Calculated properties

Compound & Case & Theory & Remark & Nearest-neighbour N–F distance, charge state +3 [Å] & Nearest-neighbour N–Al distance, charge state -3 [Å] \\
\hline
rhombohedral AlF₃ & nitrogen interstitial & HSE06 & the guest may have taken a host atom's site & 1.37 & 1.78 \\